DFT results

HSE predicts that Ga4Al3SbAs6 in No. 160 (under +2.25% shear between [11-20] and [0001]) has a mean distance to the nearest neighbour of 2.469 Å, a shortest distance from As to its first shell of neighbours of 2.455 Å and a longest distance from As to its first shell of neighbours of 2.488 Å.
r2SCAN+D3(BJ) predicts that NbPt3S8 in No. 164 ((0001) biaxial strain, ε∥ = +3.6%, ε⊥ = 0) has a mean distance to the nearest neighbour of 2.439 Å, a shortest distance from Pt to its first shell of neighbours of 2.408 Å and a longest distance from Pt to its first shell of neighbours of 2.411 Å.
HSE gives Sn2BiScSe2S3 in Cm (+3.6% biaxial strain in the (001) plane, other dimensions held) a mean distance to the nearest neighbour of 2.608 Å, a shortest distance from Sc to its first shell of neighbours of 2.520 Å and a longest distance from Sc to its first shell of neighbours of 2.978 Å.
HSE gives orthorhombic CaZrO3 ((010) biaxial strain, ε∥ = +2.4%, ε⊥ = 0) a mean distance to the nearest neighbour of 2.169 Å, a shortest distance from Zr to its first shell of neighbours of 2.100 Å and a longest distance from Zr to its first shell of neighbours of 2.137 Å.
GGA-PBEsol predicts that Co2FeB2 in P4/mbm (on the lattice of W2FeB2) has a mean distance to the nearest neighbour of 2.096 Å and a mean distance from the Co site to its 6 nearest neighbours of 2.293 Å.
r²SCAN gives ordered Ta0.5Nb0.5Ir3 in No. 187 ((0001) biaxial strain, ε∥ = +4.5%, ε⊥ = 0) a mean distance to the nearest neighbour of 2.781 Å, a shortest distance from Ir to its first shell of neighbours of 2.773 Å and a longest distance from Ir to its first shell of neighbours of 2.950 Å.
r²SCAN predicts that PdAs2O6 in No. 162 ((10-10) biaxial strain, ε∥ = +1%, ε⊥ = 0) has a mean distance to the nearest neighbour of 1.888 Å, a shortest distance from Pd to its first shell of neighbours of 2.239 Å and a longest distance from Pd to its first shell of neighbours of 2.255 Å.
r²SCAN gives layered perovskite Sr2Nb2O7 in No. 36 (ε = -3% along [100], all other strain components zero) a mean distance to the nearest neighbour of 1.995 Å, a shortest distance from Sr to its first shell of neighbours of 2.438 Å and a longest distance from Sr to its first shell of neighbours of 3.069 Å.